* Ir (space group Fm-3m), jump of one solute Sn atom into a neighboring Ir vacancy, 2.72 Å jump with fractional vector 0, 0.5, 0.5: LAK + a wind-force scattering model (remark: the same calculation in r2SCAN missed its lab check; its sign is often wrong in transition metals) electron-wind coefficient K, the wind's effective charge times the resistivity (negative if pushed along the electron flow) (current along the jump) 66 μΩ cm
* Rh2Si (space group Pnma), jump of one host Rh atom into a neighboring Rh vacancy, 2.81 Å jump with fractional vector 0.32, -0.5, 0.14, from the 4c Rh site whose nearest neighbor is Si at 2.39 Å to an equivalent one: PBEsol + a wind-force scattering model (remark: the same calculation in r2SCAN missed its lab check; its sign is often wrong in transition metals) electron-wind coefficient K, the wind's effective charge times the resistivity (negative if pushed along the electron flow) (current along the jump) -176 μΩ cm